First-principles data

An Au<sub>i</sub> center in monoclinic HfO<sub>2</sub> (spin magnetic moments of 0 and 1 μB in charge states +3 and +2, respectively) was studied in r²SCAN (remark: one charge is never the lowest (negative U)), where its generalized coordinate change ΔQ, charge states +3/+2 equals 2.17 amu^½ Å and its maximum ionic displacement between the +3 and +2 charge states equals 0.14 Å.